RbSrIrH6 (space group F-43m) by SevenNet-l3i5 (machine-learned potential) -> G_Hill 10.08 GPa, Hill-averaged Young's modulus 27.67 GPa, elastic stiffness coefficient c11 53.46 GPa, elastic stiffness coefficient c12 27.35 GPa, elastic stiffness coefficient c44 8.47 GPa, Hill-averaged Poisson ratio 0.372
ordered In0.2Al0.8P0.2As0.8 (space group R3m) by PET-OMat-S+D3(BJ) (machine-learned potential) -> G_Hill 36.44 GPa, Hill-averaged Young's modulus 93.33 GPa, elastic stiffness coefficient c11 125.7 GPa, elastic stiffness coefficient c12 46.03 GPa, elastic stiffness coefficient c13 38.64 GPa, elastic stiffness coefficient c33 140.2 GPa
AlBa2NbO6 (space group Fm-3m) by Hartree-Fock -> G_Hill 96.63 GPa, Hill-averaged Young's modulus 246.8 GPa, Hill-averaged Poisson ratio 0.277, longitudinal wave velocity of the polycrystalline aggregate 7.020 km/s, transverse sound velocity v_t of the polycrystalline aggregate 3.899 km/s
BaBrClH (space group Pm) by DFT (PBEsol) -> G_Hill 10.06 GPa, Hill-averaged Young's modulus 27.19 GPa, highest Γ-point phonon frequency of the simulation cell 4126 cm-1, E_mix (ref. BaHBr2 and BaHCl2, both P2/m) 11.99 meV atom⁻¹, Hill-averaged Poisson ratio 0.351, longitudinal wave velocity of the polycrystalline aggregate 3.282 km/s
GaGeLa2 (space group Fm-3m) by SevenNet-l3i5 (machine-learned potential) (remark: doubtful: the cell is unstable against strain in DFT) -> G_Hill 12.59 GPa, Hill-averaged Young's modulus 35.27 GPa, elastic stiffness coefficient c11 64.47 GPa, elastic stiffness coefficient c12 56.85 GPa, elastic stiffness coefficient c44 26.37 GPa, Hill-averaged Poisson ratio 0.401
ordered Sc0.25Ga0.25Al0.5N (space group Cmmm) by PET-OMat-S (machine-learned potential) -> G_Hill 138.1 GPa, Hill-averaged Young's modulus 344.8 GPa, Hill-averaged Poisson ratio 0.248, longitudinal wave velocity of the polycrystalline aggregate 9.225 km/s, transverse sound velocity v_t of the polycrystalline aggregate 5.339 km/s, Θ_D (elastic) 829.5 K
ZrTiNb4Mo6 (space group C2/m) by PET-OMat-S (machine-learned potential) -> G_Hill 32.15 GPa, Hill-averaged Young's modulus 91.24 GPa, Hill-averaged Poisson ratio 0.419, longitudinal wave velocity of the polycrystalline aggregate 5.109 km/s, transverse sound velocity v_t of the polycrystalline aggregate 1.908 km/s, Θ_D (elastic) 250.6 K
LaLuO3 (space group P63/mmc) by SevenNet-0+D3(BJ) (machine-learned potential) -> G_Hill 55.89 GPa, Hill-averaged Young's modulus 147.9 GPa, elastic stiffness coefficient c11 222.2 GPa, elastic stiffness coefficient c12 125.6 GPa, elastic stiffness coefficient c13 92.84 GPa, elastic stiffness coefficient c33 198.6 GPa
Pd3Se2 (space group R32) by MACE-MPA-0 (machine-learned potential) -> G_Hill 18.87 GPa, Hill-averaged Young's modulus 51.58 GPa, elastic stiffness coefficient c11 93.10 GPa, elastic stiffness coefficient c12 56.24 GPa, elastic stiffness coefficient c13 42.02 GPa, elastic stiffness coefficient c33 113.8 GPa
LiMgRbS2 (space group I-4m2) by PET-OMAD-S (machine-learned potential) -> G_Hill 16.38 GPa, Hill-averaged Young's modulus 40.76 GPa, elastic stiffness coefficient c11 68.27 GPa, elastic stiffness coefficient c12 9.10 GPa, elastic stiffness coefficient c13 12.57 GPa, elastic stiffness coefficient c33 39.77 GPa
CuRbSe (space group P-6m2) by vdW-DF -> G_Hill 21.56 GPa, Hill-averaged Young's modulus 53.41 GPa, elastic stiffness coefficient c11 72.74 GPa, elastic stiffness coefficient c12 24.40 GPa, elastic stiffness coefficient c13 15.59 GPa
CsRb4I2Cl3 (space group Immm) by DFT (PBEsol) -> G_Hill 6.02 GPa, Hill-averaged Young's modulus 15.56 GPa, highest Γ-point phonon frequency of the simulation cell 134.1 cm-1, E_mix (ref. CsRb4I5 and CsRb4Cl5, both Immm) 28.16 meV atom⁻¹, Hill-averaged Poisson ratio 0.293, longitudinal wave velocity of the polycrystalline aggregate 2.484 km/s